MnFe in P4/mmm, tetragonal, +2.4% uniaxial strain along [001], other dimensions held
functional: MEAM (force field)
lowest optical phonon at the zone centre (negative if imaginary): 128.1 cm⁻¹

TeMoO6 in P4/mbm, tetragonal, at 5 GPa
functional: r²SCAN
change in volume: -3.288 %

ZrSe2, 2D form
functional: PBE+rVV10L
electron affinity: 5.2 eV

BaCrO2 in P4/mmm, tetragonal, -3% biaxial strain in the (001) plane, other dimensions held
functional: GGA-PBE
mean distance to the nearest neighbour: 2.141 Å
shortest distance from Ba to its first shell of neighbours: 2.757 Å
longest distance from Ba to its first shell of neighbours: 2.757 Å

AlBNAs in P-6m2
functional: HSE06@PBE
calculated band gap: 1.0 eV

HfSiO4 in F-43m, cubic, at 1.5 GPa
functional: GW (G0W0@PBE)
calculated smallest direct gap: 7.121 eV

Cu4In3AlO8 in P2/m, monoclinic
functional: r²SCAN
volume: 13 Å³ per atom

Zn2As2O7 in C2/m, monoclinic
functional: GGA-PBE
shortest distance from As to its first shell of neighbours: 1.709 Å
longest distance from As to its first shell of neighbours: 1.746 Å